{"formula": "Cu16Cd8Sn7MoTe24Se7F", "sg": "Cm", "xc": "r²SCAN+rVV10", "mass per unit volume [g/cm^3]": 5.95, "E_compound − E_competing phases [meV atom⁻¹]": 84, "cohesion energy [eV atom⁻¹]": 3.20}